LDA gives Ti5CuNi2 [I4/mmm] (remark: doubtful: the cell and its end members may not have kept one structure) an energy of mixing from Ti5Ni3 and Ti5Cu3 in the Im-3m structure of 7.704 meV/atom.